Simulation summary

We ran r²SCAN on Sc$_{3}$SiN$_{2}$ (space group P6$_{3}$/mmc) and found that its colour CIELAB (L*) is 74, its colour CIELAB (a*) is 0.00, its colour CIELAB (b*) is 4 and its colour CIELAB (C*) is 4.
When C10H11CdNO8 (space group P-1) is calculated with r2SCAN+rVV10, the elastic constant (C44) is 20.7 GPa, the elastic constant (C55) is 11.0 GPa, the elastic constant (C66) is 15.4 GPa, the elastic constant (C14) is 2.8 GPa, the elastic constant (C15) is 0.0 GPa and the elastic constant (C16) is -0.5 GPa.
When Nb$_{5}$Ta$_{7}$ (space group Immm) is calculated with r²SCAN, the electrons per atom (filled shells, Ta 5d) is 4.0, the band centre from the Fermi level (filled shells, Ta 5d) is -1.65 eV, the electrons per atom (filled shells, Nb 4d) is 4.3 and the band centre from the Fermi level (filled shells, Nb 4d) is -1.69 eV.
We ran r²SCAN on BiBO3 (space group R3m) and found that its calculated least direct gap is 4.19 eV and its calculated band gap with spin-orbit coupling is 3.12 eV.
We ran r²SCAN on Ca$_{3}$As$_{2}$F (space group C2/c) and found that its hole mass (along b) is 0.58 m_e, its hole mass (at 32° from the normal to the bc plane) is 1.1 m_e and its hole mass (at 10° from [10−1]) is 5.8 m_e.
We ran r²SCAN on Ac$_{3}$YRb$_{4}$O$_{8}$ (space group R$\bar{3}$m) and found that its field gradient Vzz (Y) is 6.65 ×10²¹ V/m², its field gradient's asymmetry (Y) is 0.00, its field gradient Vzz (Ac) is 51.1 ×10²¹ V/m² and its field gradient's asymmetry (Ac) is 0.39.
We ran r2SCAN+rVV10 on GeNTe (space group Cm) and found that its formation energy is 0.03 eV per atom.
We ran r²SCAN on Ni$_{8}$Si (space group I4/mmm) and found that its calculated band gap is 0.00 eV.
When Y$_{6}$GeSb$_{3}$Se$_{2}$ (space group C2/m) is calculated with r2SCAN+rVV10, the volume is 26.9 Å³ per atom.
We ran r²SCAN on Ga$_{3}$Zn$_{3}$Ti$_{2}$ (space group Pmmm) and found that its absorption of a small sphere in water (400 to 700 nm) is 12 μm²/μm³ and its absorption of a small sphere in water (700 to 1350 nm) is 5.7 μm²/μm³.
We ran r²SCAN on Rh$_{3}$Sm$_{7}$ (space group P6$_{3}$mc) and found that its states at the Fermi level is 0.90 per eV per atom.
We ran r2SCAN+rVV10 on Cd$_{2}$As$_{3}$At (space group C2/c) and found that its volume is 27.0 Å³ per atom.
When Al$_{4}$Au$_{3}$PdLa$_{2}$ (space group P$\bar{4}$m2) is calculated with r²SCAN, the states at the Fermi level is 0.51 per eV per atom.
When AlNi$_{3}$Hf$_{2}$ (space group P6$_{3}$/mmc) is calculated with r²SCAN, the electrons per atom (filled shells, Hf 5d) is 3.1, the band centre from the Fermi level (filled shells, Hf 5d) is -2.66 eV, the electrons per atom (filled shells, Ni 3d) is 8.8, the band centre from the Fermi level (filled shells, Ni 3d) is -2.44 eV, the electrons per atom (filled shells, Al 3p) is 2.6 and the band centre from the Fermi level (filled shells, Al 3p) is -3.45 eV.
We ran r²SCAN on Ga$_{4}$PtBa (space group Pmma) and found that its colour CIELAB (L*) is 79, its colour CIELAB (a*) is 0.00, its colour CIELAB (b*) is -2 and its colour CIELAB (C*) is 2.
When Sc$_{2}$GeTe (space group R$\bar{3}$m) is calculated with r²SCAN, the formation energy is -1.18 eV per atom.
We ran r²SCAN on PbCa$_{3}$ (space group Pm$\bar{3}$m) and found that its shear modulus is 28.8 GPa, its Young's modulus is 65.2 GPa, its Poisson ratio is 0.13, its density is 4.25 g/cm³, its hydrostatic bulk modulus is 29.6 GPa and its universal anisotropy index is 0.06.
We ran r²SCAN on Zn$_{3}$AgSr$_{2}$Ge$_{4}$ (space group P$\bar{4}$m2) and found that its mean Bader charge (Sr) is 1.40 e, its mean Bader charge (Ag) is -0.33 e, its mean Bader charge (Zn) is 0.05 e and its mean Bader charge (Ge) is -0.65 e.
When BiSnPd$_{2}$ (space group Pmmn) is calculated with r²SCAN, the states at the Fermi level is 0.47 per eV per atom.
When Bi2MgS4 (space group C2/m) is calculated with r²SCAN, the hole mass (at 4° from a) is 0.95 m_e, the hole mass (along b) is 2.1 m_e and the hole mass (at 4° from the normal to the ab plane) is 3.5 m_e.
We ran r2SCAN+rVV10 on C4H8F2O6Pb2S2 (space group C2/c) and found that its energy above hull is 115 meV/atom, its cohesive energy is 4.34 eV/atom, its density is 4.24 g/cm³ and its formation energy with spin-orbit coupling is -0.944 eV/atom.
We ran r²SCAN on Ga$_{2}$Cu$_{3}$La$_{3}$ (space group Cmcm) and found that its reflectance (450 nm) is 55 %, its reflectance (550 nm) is 57 %, its reflectance (633 nm) is 58 % and its reflectance (650 nm) is 58 %.
When RbAgYCl5 (space group C2/c) is calculated with r2SCAN+rVV10, the electron density of states mass is 0.70 m_e, the effective density of conduction states at 300 K is 1.5e+19 per cm³, the distance to the next conduction band is 0.37 eV, the hole mass is 3.4 m_e, the hole density of states mass is 2.7 m_e and the effective density of valence states at 300 K is 1.1e+20 per cm³.
When C10H18O2 (space group P21) is calculated with HSE06, the calculated band gap is 5.43 eV.
We ran r²SCAN on Au$_{2}$IrY$_{5}$ (space group Pbam) and found that its resistivity times mean free path along worst axis is 33.3 ×10⁻¹⁶ Ω m².
When SnCuCoHf (space group F$\bar{4}$3m) is calculated with HSE06, the sizes of the largest moments within atomic spheres (Co) is 1.62 μB.
When PdAg$_{5}$Te$_{6}$ (space group C2/m) is calculated with r2SCAN+rVV10, the interband ε2 (3 eV) is 3.3 and the interband ε2 (5 eV) is 6.5.
When NaCmNb$_{4}$O$_{12}$ (space group I4/mmm) is calculated with r²SCAN, the sizes of spin moments (with spin-orbit coupling, Cm) is 6.47 μB.
We ran r²SCAN on RhSc$_{2}$Na$_{2}$O$_{6}$ (space group C2/m) and found that its electron density of states mass is 6.0 m_e, its effective density of conduction states at 300 K is 3.7e+20 per cm³, its distance to the next conduction band of its spin is 2.16 eV, its hole mass is 5.1 m_e, its hole density of states mass is 4.9 m_e and its effective density of valence states at 300 K is 2.7e+20 per cm³.
When IrCo$_{2}$Fe (space group P4/mmm) is calculated with r²SCAN, the field gradient Vzz (Fe) is -1.21 ×10²¹ V/m², the field gradient's asymmetry (Fe) is 0.00, the field gradient Vzz (Co) is -1.14 ×10²¹ V/m², the field gradient's asymmetry (Co) is 0.87, the quadrupole coupling size (Co) is 11.6 MHz and the highest NQR line (Co) is 2.28 MHz.
We ran r2SCAN+rVV10 on ThLa$_{2}$K$_{3}$S$_{6}$ (space group C2/m) and found that its quadrupole coupling size (Th) is 895 MHz and its highest NQR line (Th) is 261 MHz.
We ran r²SCAN on Pt$_{14}$PdTi (space group P4/mmm) and found that its absorption of a small sphere in water (400 to 700 nm) is 11 μm²/μm³ and its absorption of a small sphere in water (700 to 1350 nm) is 2.4 μm²/μm³.